DFT results

Formula, Symmetry, System, Functional, Remark, Result
a-ZrO2/a-Al2O3 interface with a nearby oxygen vacancy, -, "0.1 Å from interface 1 in a-Al2O3, coordinated by 1 Al and 2 Zr", HSE06, one site in one model, "net spin moment (charge state -2) 0.00 μB; shortest distance across the vacancy, Zr-Zr (charge state -2) 2.93 Å"
gaseous AlH(NH2), -, name: amidohydridoaluminium, ωB97M-V without VV10//ωB97X-D3(BJ), not checked against measurements, mean static electronic polarizability 7.40 Å³
amorphous oxide with a metal composition of In:Ga:Zn = 2:1:1, -, "O atom (bonded to 4 In; 2.95 Å from the defect) at an O vacancy holding two H (charge +2; as one H on metal and a hydroxyl; the missing O was bonded to 1 In, 1 Ga and 1 Zn; nearest metals Ga at 1.8 Å, Zn at 2.1 Å, In at 2.1 Å, Ga at 3.0 Å and Zn at 3.6 Å)", LAK on r2SCAN geometries, such values missed their lab check; a learned potential made the glass; includes a lasting rearrangement of the glass, quadrupole coupling C_Q of ¹⁷O -2.47 MHz
α-cristobalite SiO2(101) with 4.9 Si-H per nm², -, "recoil ejection of O from the surface, kick along the outward normal to the O atom, which has 2 O-Si bonds to the surface and lies 1.34 Å below the highest atom, 1.63 nm² cell at 0 K", RPBE on r2SCAN geometries, not checked against measurements, frozen-atom removal energy (to take neutral O far away with every atom frozen) 8.79 eV
gaseous CH3CN, -, 10 Pa in 100 Pa of N2, unimolecular rate theory on ωB97M(2)//PBE0-D3(BJ), the same calculation in ωB97M-V missed its lab check on main-group rates; faster routes may be missing, log10 of an upper bound on the total one-step unimolecular decomposition rate in s⁻¹ (100 °C) -41.0; log10 of an upper bound on the total one-step unimolecular decomposition rate in s⁻¹ (200 °C) -29.2; log10 of an upper bound on the total one-step unimolecular decomposition rate in s⁻¹ (300 °C) -21.6; log10 of an upper bound on the total one-step unimolecular decomposition rate in s⁻¹ (400 °C) -16.3
wolfram (W), Im-3m, In substituting for W at the (112) coherent twin boundary, RPBE on r2SCAN geometries, not checked against measurements, "segregation energy (on the site nearest the fault plane, negative if bound) -0.149 eV; segregation energy (on the lowest site near the fault, negative if bound) -0.332 eV"
silicon on Sc sites in the Al3Sc(111) / Ti-terminated TiN(111) coincidence interface, -, "one solute per 0.87 nm² of interface, lattice-matched at 1:4 surface cells with a 0° twist, mismatch strain of -3.4% and -3.4% taken up by TiN", r2SCAN, "not checked against measurements; an idealized interface, with no sites tried inside the TiN; the conductor would break within itself first", free-surface segregation energy from a substitutional site in bulk Al3Sc (negative if bound) (solute on the TiN fracture surface) -1.23 eV
dinickel silicide (Ni2Si), Pnma, silicon-site chlorine (ClSi), PBEsol + defect scattering theory, not checked against measurements, residual resistivity in the dilute limit (averaged over directions) 29.3 μΩ cm per at.%
gaseous HfCpH⁺, -, "doublet, cation of: (cyclopentadienyl)hydridohafnium", ωB97X-D3(BJ), -, zero-point energy 2.467 eV
niobium(IV) carbide (NbC), Fm-3m, "(211) facet, 15.6 Å slab, relaxed in the 1×1 cell, a cut that shares one atomic plane's atoms between the two sides, with C outermost on one side and Nb on the other, on the side cut with C outermost, for the Nb atom 0.71 Å below the outermost atom", r2SCAN, may depend on the slab's thickness; r2SCAN probably overstates the clean faces' magnetism, outward displacement from the bulk site -0.16 Å; lateral displacement from the bulk site 0.18 Å; Bader charge 1.55 e; shortest Nb-C distance 2.063 Å
cubic BAs, F-43m, "vacancy of B, in its lowest form at each charge", DD-r2SCAN, the spin is unsure; not checked against measurements, transition level above valence band (0/-1) 0.72 eV; pressure coefficient of the transition level's height above the valence band (0/-1) -8 meV/GPa; pressure coefficient of the transition level's depth below the conduction band (0/-1) 1 meV/GPa
isolated neutral N–Pb atom pair, -, "lowest-lying state found, taken as positive with the positive pole at Pb", scalar-relativistic r2SCAN, -, dipole moment (1.1 Å apart) -0.99 D; dipole moment (1.2 Å apart) 0.33 D; dipole moment (1.3 Å apart) 1.26 D; dipole moment (1.4 Å apart) 1.91 D; dipole moment (1.5 Å apart) 2.41 D; dipole moment (1.6 Å apart) 2.83 D